ωB97X-D3(BJ) run on product complex of the gas-phase ligand exchange MoO2(acac)2 + Zn(C2H5)2 → MoO2(C2H5)(acac) + Zn(C2H5)(acac), singlet; acac: acetylacetonate finished: separation of the zinc and oxygen atoms between which the reaction forms a bond = 2.00 Å, Mayer bond order of the Zn–O bond formed in the reaction = 0.71